First-principles data

We ran r²SCAN on the (111) surface of cubic SrF2 in Fm-3m (16.6 Å film) and found that its E_vac − E_VBM is 8.15 eV. Experiment gives SrF2 (Fm-3m) an ionisation energy of 10.96 eV (printed as work function, Fermi energy plus half the gap).
We ran r²SCAN on the (001) surface of CdO in P42/mnm (7.2 Å film) and found that its E_vac − E_VBM is 5.93 eV.